- monoclinic mercury cadmium oxide HgCd2O3 in Cm: SevenNet-l3i5 (machine-learned potential) lowest optical phonon at the zone centre (negative if imaginary) 30.99 cm⁻¹
- wurtzite GaN in P63mc, +1% biaxial strain in the (0001) plane: GGA-PBEsol lowest optical phonon at the zone centre (negative if imaginary) 139.5 cm⁻¹, mean electronic relative permittivity 5.921, long-wavelength refractive index (mean over directions) 2.433; vs experiment: unstrained GaN (P63mc): electronic permittivity = 5.47; unstrained GaN (wurtzite, P63mc): refractive index = 2.5